Computed values

crystal; symmetry; theory; result
TaCu; P-6m2, hexagonal; MACE-MPA-0 (machine-learned potential); "C44 23.04 GPa; Poisson's ratio (Voigt–Reuss–Hill average) 0.439; polycrystalline longitudinal elastic wave velocity vl 3.444 km s⁻¹; S-wave velocity of the polycrystalline material 1.137 km s⁻¹; elastic Debye temperature θD 155.4 K"
Ba2NbSnO6; P4/mmm, tetragonal; MACE-MPA-0 (machine-learned potential); C44 70.06 GPa
alpha-Ge3N4; -; PET-MAD-S 1.6 (machine-learned potential); C44 91.48 GPa
Co6GeSi; P4/mmm, tetragonal; PET-OMat-S (machine-learned potential); C44 106.5 GPa
Sr2MgReO6; Fm-3m, cubic; r2SCAN; "C44 82.20 GPa; maximum local spin moment 0.464 Bohr magnetons"
GaNbC2; R3m, rhombohedral; MACE-MPA-0 (machine-learned potential); "C44 31.10 GPa; Poisson's ratio (Voigt–Reuss–Hill average) 0.344; polycrystalline longitudinal elastic wave velocity vl 5.096 km s⁻¹; S-wave velocity of the polycrystalline material 2.484 km s⁻¹; elastic Debye temperature θD 348.7 K"
WCo4Ni3; P-4m2; PET-OMat-S (machine-learned potential); "C44 142.3 GPa; Poisson's ratio (Voigt–Reuss–Hill average) 0.290; polycrystalline longitudinal elastic wave velocity vl 5.601 km s⁻¹; S-wave velocity of the polycrystalline material 3.044 km s⁻¹; elastic Debye temperature θD 449.8 K"
YInO3; R3c, rhombohedral; MACE-MPA-0 (machine-learned potential); "C44 59.19 GPa; Poisson's ratio (Voigt–Reuss–Hill average) 0.325; polycrystalline longitudinal elastic wave velocity vl 6.120 km s⁻¹; S-wave velocity of the polycrystalline material 3.114 km s⁻¹; elastic Debye temperature θD 429.9 K"
HfSiC2; P63mc, hexagonal; MACE-MPA-0 (machine-learned potential); "C44 10.61 GPa; Poisson's ratio (Voigt–Reuss–Hill average) 0.419; polycrystalline longitudinal elastic wave velocity vl 5.163 km s⁻¹; S-wave velocity of the polycrystalline material 1.927 km s⁻¹; elastic Debye temperature θD 273.8 K"
ScBiFe2O6; R3, rhombohedral; MACE-MPA-0 (machine-learned potential); C44 51.08 GPa
KAsO2; R-3m, rhombohedral; SevenNet-0 (machine-learned potential); "C44 33.03 GPa; Poisson's ratio (Voigt–Reuss–Hill average) 0.298; polycrystalline longitudinal elastic wave velocity vl 5.939 km s⁻¹; S-wave velocity of the polycrystalline material 3.184 km s⁻¹; elastic Debye temperature θD 434.9 K"
Ti2Ru4AgAl3; P4mm, tetragonal; PET-OMat-S (machine-learned potential); C44 79.41 GPa